First-principles data

formula	system	method	remark	result
dissociation of adsorbed CH3CH(CH3)OH into adsorbed CH3CH(CH3)O and H on Ir(111) with 1.9 preadsorbed Cp ligands per nm²	1.61 nm² cell	RPBE//rev-vdW-DF2	the layer has a lower arrangement that the search missed; any barrier to entering the layer is left out	E_TS − E(gas-phase reactant) 1.03 eV
dissociation of adsorbed CH3OH into CH3O* and H* on Rh(111) bearing 1.3 hexafluoroacetylacetonate per nm²	1.57 nm² cell, hfac: hexafluoroacetylacetonate	rev-vdW-DF2	this method missed its lab check on clean surfaces' barriers; the barrier may be too high, as the path starts above the reactants' lowest state; any barrier to entering the layer is left out	E_TS − E(gas-phase reactant) 0.12 eV
reaction Si2Cl6* → 2 SiCl3* on Ni/Si-terminated NiSi(010) (axes b < a < c)	-	RPBE//rev-vdW-DF2	a lower path, on which other bonds change too, may exist; DFT didn't follow the whole path	E_TS − E(gas-phase reactant) 1.37 eV
surface reaction (CH3)2NNH2_ads → CH3N(CH2)NH2_ads + H_ads on Ru(0001) with 4.9 × 10¹⁴ cm⁻² of preadsorbed C2H5	1.02 nm² cell	r2SCAN+rVV10//rev-vdW-DF2	the same calculation in rev-vdW-DF2 missed its lab check on clean surfaces' barriers; the layer has a lower arrangement that the search missed; the search may have missed a lower arrangement of the layer; any barrier to entering the layer is left out	E_TS − E(gas-phase reactant) -0.31 eV
the reaction Cu(P(CH3)3)(Cp)* → Cu(P(CH3)3)* + (Cp)* on Al-terminated θ-CuAl2(001) precovered with 3.3 (Cp) per nm²	1.83 nm² cell	RPBE//rev-vdW-DF2	the barrier may be far too high, as the path may not begin at the reactant's lowest pose; the surface itself rearranges; the layer rearranges into a higher form than its reference, and a lower one may exist; the search may have missed a lower arrangement of the layer; any barrier to entering the layer is left out	E_TS − E(gas-phase reactant) 2.34 eV
decomposition of Si2H6* to SiH3SiH2* + H* over silicon-terminated tetragonal MoSi2(112) with preadsorbed chlorine (4.8 atoms/nm²)	1.24 nm² cell	rev-vdW-DF2	this method missed its lab check on clean surfaces' barriers; the surface itself rearranges; the layer rearranges into a higher form than its reference, and a lower one may exist; any barrier to entering the layer is left out; only an estimate, as no saddle converged	E_TS − E(gas-phase reactant) 0.01 eV
reaction Mo(CH2CHCH2)Cp(CO)2* → MoCp(CO)2* + CH2CHCH2* on Mo(321) precovered with 10.8 NH per nm²	1.67 nm² cell	RPBE//rev-vdW-DF2	only an estimate, as no saddle converged	E_TS − E(gas-phase reactant) 2.51 eV
reaction AlH3(N(CH3)3)* → AlH2(N(CH3)3)* + H* on Al/Ni-terminated NiAl(110) precovered with 2.4 dmap per nm²	1.64 nm² cell, dmap: 1-dimethylamino-2-propoxide	RPBE//rev-vdW-DF2	the layer has a lower arrangement that the search missed; any barrier to entering the layer is left out	E_TS − E(gas-phase reactant) -0.91 eV
SiH4* → SiH3* + H* over Si-terminated TaSi2(10-12) in the presence of 7.9 CH3O per nm²	1.53 nm² cell	RPBE//rev-vdW-DF2	the layer has a lower arrangement that the search missed; the surface itself rearranges; counts from the reactant's rearranged layer; the top may be too high, as its layer is in a higher form than the reactant's; the search may have missed a lower arrangement of the layer; may include a further rebuilding of the surface; any barrier to entering the layer is left out	E_TS − E(gas-phase reactant) 1.51 eV
Si2H6* → SiH3SiH2* + H* over Si-terminated NbSi2(10-12) in the presence of 3.9 N(CH3)2 per nm²	1.53 nm² cell	RPBE//rev-vdW-DF2	the layer rearranges into a higher form than its reference, and a lower one may exist	E_TS − E(gas-phase reactant) 1.04 eV; TS energy shift, covered minus clean surface, gas-referenced 1.16 eV
reaction Ru(C6H6)(chd)* → Ru(cyclo[CCHCHCHCHCH])(chd)* + H* on Al-terminated RuAl(100) precovered with 1.9 CH3CH(CH2)CH3 per nm²	1.61 nm² cell, chd: 1,3-cyclohexadiene	optB88-vdW//rev-vdW-DF2	the same calculation in rev-vdW-DF2 missed its lab check on clean surfaces' barriers; the barrier may be too low, as DFT didn't follow the whole path; any barrier to entering the layer is left out	E_TS − E(gas-phase reactant) -0.48 eV
dissociation of adsorbed SiH3Cl into adsorbed SiH3 and Cl on the O-covered, Si-terminated Mo3Si(110) surface (17.0 O nm⁻²)	1.35 nm² cell	RPBE//rev-vdW-DF2	the layer has a lower arrangement that the search missed; the barrier may be too high, as the path starts above the reactants' lowest state; the surface itself rearranges; counts from the reactant's rearranged layer; the top may be too high, as its layer is in a higher form than the reactant's; the search may have missed a lower arrangement of the layer; may include a further rebuilding of the surface	E_TS − E(gas-phase reactant) 3.51 eV
the reaction AlCpI2* → AlI2* + (Cp)* on Al-terminated Ni2Al3(10-11)	-	optB88-vdW//rev-vdW-DF2	the same calculation in rev-vdW-DF2 missed its lab check	E_TS − E(gas-phase reactant) -2.29 eV